Calculated properties

Formula  System  Functional  Remark  Anharmonic wavenumber (Morse estimate) [cm-1]
α-cristobalite SiO2(101) with 4.9 single silanols per nm²  band of the O-H stretch of weakly hydrogen-bonded OH bonded to Ga and Si (one mode per cell) at the reacting site after the step O-SiMe3* + GaMe3 → O-GaMe2* + SiMe4 (earlier: SiMe3(NMe2) binds at O-H and loses NMe2 as HNMe2), 1.6 nm² cell  r²SCAN+rVV10  such values missed their lab check in r2SCAN+rVV10; the product may have lower forms; rough for a hydrogen-bonded group  3393